We ran HSE06 on r²SCAN geometries on an In atom (bonded to 6 O at 2.04 to 2.39 Å) in a-InZnO (In:Zn = 2:1) (defect-free, quenched sample 3) (remark: such values missed their lab check, which had only other elements; a learned potential made the glass) and found that its quadrupole coupling C_Q of ¹¹⁵In is -239 MHz.

We ran LAK on r²SCAN geometries on an In atom (bonded to 5 O; to 6 O without the defect; 3.41 Å from the defect) at interstitial H (charge -1; as a hydroxyl; nearest metals Ga at 2.4 Å, In at 2.7 Å, Ga at 2.8 Å, Ga at 3.0 Å and Ga at 3.0 Å) in non-crystalline In–Ga–Zn oxide with [In]:[Ga]:[Zn] = 3:2:1 (remark: such values missed their lab check, which had only other elements; a learned potential made the glass; metals trap two of the electrons, and in HSE06 such forms are almost never as stable as charge +1; the sign means little, as η is near 1) and found that its quadrupole coupling C_Q of ¹¹⁵In is -233 MHz.

When an In atom (bonded to 6 O; 3.61 Å from the defect) at interstitial H (charge -1; as H on metal; nearest metals Ga at 1.6 Å, In at 2.1 Å, Ga at 3.0 Å, Ga at 3.1 Å and Ga at 3.4 Å) in a-InGaO (In:Ga = 2:1) is calculated with LAK on r²SCAN geometries (remark: such values missed their lab check, which had only other elements; a learned potential made the glass; usually not the lowest form at this charge), the quadrupole coupling C_Q of ¹¹⁵In is -179 MHz.

When an In atom (bonded to 6 O; 3.61 Å from the defect) at an O vacancy (charge +2; the missing O was bonded to 4 In; nearest metals In at 2.2 Å, In at 2.6 Å, In at 2.7 Å, In at 3.1 Å and In at 3.6 Å) in non-crystalline In–Ga–Zn oxide with [In]:[Ga]:[Zn] = 3:1:1 is calculated with LAK on r²SCAN geometries (remark: such values missed their lab check, which had only other elements; a learned potential made the glass), the quadrupole coupling C_Q of ¹¹⁵In is 148 MHz.